transition-state theory on HSE06-D3(BJ)//r²SCAN+rVV10 gives the reaction O-[C5H13O2Si]* + HfI4 → O-HfI3* + [C5H13O2Si]I at a full inhibitor layer of trimethoxy(propyl)silane (bound by Si(nPr)(OMe)3 + H* → SiC5H13O2* + CH4O; 2.8 per nm²), less one molecule per cell, on a-SiO2 slab with 4.1 surface OH per nm² (supercell area 1.45 nm², p_gas = 10 Pa) (remark: not checked against measurements; one patch of a glass that a learned potential made; the slab has a lower form; with estimated vibrations) a log10(r_net / s⁻¹) per site at 150 °C, competing reactions neglected of -13.3, a log10(r_net / s⁻¹) per site at 250 °C, competing reactions neglected of -8.3 and a log10(r_net / s⁻¹) per site at 350 °C, competing reactions neglected of -6.1.